Formula	Space group	System	Functional	Density of states N(E) averaged over approximately EF ± 0.4 eV [states/eV per atom]
La₂Zn₇Ag	Amm2	-	DFT (r2SCAN)	0.604
LaZnAsN	P63mc	-	hybrid DFT (HSE06)	0.659
SrMg₂SnSi	I4mm	Ge atom occupying a Sn lattice site, 1 out of 5	optB88-vdW	0.287
MoCr2	P63/mmc	neutral C interstitial, 36-atom cell	HISS	0.618